Calculated properties

Crystal	Symmetry	System	Method	Remark	(0/2+) transition level above the valence band [eV]	Rate of change with pressure of E_T − E_V for the (+2/0) level [meV/GPa]	Shift per unit pressure of the (+2/0) trap depth measured from the conduction band edge, E_C − E_T [meV/GPa]
beta-Si3N4	P63/m	O on N's site next to a vacancy of N, in its lowest form at each charge	HSE06	the pair may not be bound; its two charges lie on unlike sites or axes; not checked against measurements	2.02	5	9